Calculated properties

Mo(110), with half a layer of O in threefold hollows (2×1), surface Mo atom (bonded to O and 10 Mo, and to O of the adsorbate; 1.1 Å below the adsorbate-free surface's top heavy atom) beside reacted dicobalt hexacarbonyl tert-butylacetylene (rearranged), coverage 0.55 per nm²; r2SCAN ΔSCF on r2SCAN+rVV10 geometries (remark: its lab check passed, but had no case like this; other products may be lower); core-level Mo 3d5/2 binding energy (from the Fermi level, calibrated to one measured line) 228.25 eV; core-level Mo 3d5/2 binding-energy shift (relative to the substrate's own line) 0.36 eV; initial-state part of the Mo 3d5/2 shift (relative to the substrate's own line) 0.47 eV; final-state (screening) part of the Mo 3d5/2 shift (relative to the substrate's own line) -0.11 eV